Task: estimate the PBEsol result for a 3-atom Ag cluster on bare TiN(100) (lowest form found, unreacted with the surface) (remark: the same calculation in r2SCAN+rVV10 missed its lab check).
Answer: cluster binding energy per atom vs. separated adatoms on the surface (positive = bound) 0.44 eV, energy to remove one atom from the cluster as an isolated adatom 0.87 eV, E_form per atom (vs. bulk metal) 1.19 eV and binding energy per atom relative to free atoms (positive = bound) 1.90 eV

Q: What does PBEsol give for Zn_4 on single-layer WSe₂ (most stable configuration found, no reaction with the surface) (remark: the same calculation in r2SCAN+rVV10 missed its lab check)?
A: The cluster binding energy per atom vs. separated adatoms on the surface (positive = bound) is 0.34 eV, the energy to remove one atom from the cluster as an isolated adatom is 0.51 eV, the E_form per atom (vs. bulk metal) is 1.11 eV, the binding energy per atom relative to free atoms (positive = bound) is 0.48 eV and the energy required to break up into separate 2- and 2-atom clusters on the surface is 0.85 eV.

Q: What does r²SCAN+rVV10 give for Mo 2-mer on monolayer hexagonal BN (most stable configuration found, no reaction with the surface) (remark: this method missed its lab check; the flat form isn't level)?
A: The cluster binding energy per atom vs. separated adatoms on the surface (positive = bound) is 1.30 eV, the energy to remove one atom from the cluster as an isolated adatom is 2.59 eV, the E_form per atom (vs. bulk metal) is 4.45 eV and the binding energy per atom relative to free atoms (positive = bound) is 1.54 eV.

Q: What does r²SCAN+rVV10 give for a 3-atom Au cluster on bare MgO(100) (lowest form found, unreacted with the surface) (remark: this method missed its lab check)?
A: The cluster binding energy per atom vs. separated adatoms on the surface (positive = bound) is 0.81 eV, the energy to remove one atom from the cluster as an isolated adatom is 0.69 eV, the E_form per atom (vs. bulk metal) is 1.66 eV and the binding energy per atom relative to free atoms (positive = bound) is 2.16 eV.

Task: estimate the rev-vdW-DF2 result for Sn_6 on hydroxylated α-Al₂O₃(0001) (15.3 bridging OH nm⁻²) (most stable configuration found, no reaction with the surface) (remark: the same calculation in r2SCAN+rVV10 missed its lab check).
Answer: cluster binding energy per atom vs. separated adatoms on the surface (positive = bound) 1.56 eV, energy required to break up into separate 4- and 2-atom clusters on the surface 2.20 eV and energy required to break up into separate 3- and 3-atom clusters on the surface 3.66 eV

Q: What does rev-vdW-DF2 give for a 3-atom ruthenium cluster on the α-cristobalite SiO₂(101) surface functionalized with 4.9 NH₂ groups per nm² (most stable configuration found, no reaction with the surface) (remark: the same calculation in r2SCAN+rVV10 missed its lab check; may include a change of the surface itself; an atom lies within the surface; includes the cost of raising sunken adatoms to the surface; rests on an intact structure that is metastable against reacting with the surface; a cluster changed between flat and heaped in this method; the surface is metastable, as it has a lower form)?
A: The cluster binding energy per atom vs. separated adatoms on the surface (positive = bound) is 0.85 eV and the energy to remove one atom from the cluster as an isolated adatom is 1.46 eV.

Task: estimate the rev-vdW-DF2 result for a 5-atom Ir cluster on Si(111), with one CH3 on each top Si atom (lowest form found, unreacted with the surface) (remark: the same calculation in r2SCAN+rVV10 missed its lab check; may include a change of the surface itself; an atom lies within the surface; includes the cost of raising sunken adatoms to the surface; rests on an intact structure that is metastable against reacting with the surface).
Answer: cluster binding energy per atom vs. separated adatoms on the surface (positive = bound) 0.29 eV and energy to remove one atom from the cluster as an isolated adatom 1.03 eV

Q: What does r²SCAN+rVV10 give for a 4-atom Rh cluster on Ru(0001) (lowest form found, unreacted with the surface) (remark: this method missed its lab check; a larger cell may hold a lower, longer shape; the program warned about an electronic state)?
A: The cluster binding energy per atom vs. separated adatoms on the surface (positive = bound) is 0.34 eV, the energy to remove one atom from the cluster as an isolated adatom is 0.49 eV, the E_form per atom (vs. bulk metal) is 0.54 eV, the binding energy per atom relative to free atoms (positive = bound) is 5.25 eV and the energy required to break up into separate 2- and 2-atom clusters on the surface is 0.78 eV.